Simulation summary

Formula  Functional  Remark  Reaction energy E_rxn, non-interacting separate adsorbates [eV]
CH3CO* fragmentation step giving CH3* + CO* on an Ir(100) slab  r2SCAN+rVV10//rev-vdW-DF2  not checked against measurements  -0.51